1. ZrB2 in P6/mmm, Au migration by the interstitial mechanism: optB86b-vdW on r2SCAN geometries (remark: not checked against measurements; may not be converged with the cell's size; a lower path may be missing) highest saddle-point energy along the Au diffusion path relative to bulk Au 13.57 eV
2. hexagonal hafnium diboride in P6/mmm, No. 191, interstitial chromium diffusion: optB86b-vdW on r2SCAN geometries (remark: not checked against measurements; may not be converged with the cell's size) highest saddle-point energy along the Cr diffusion path relative to bulk Cr 11.30 eV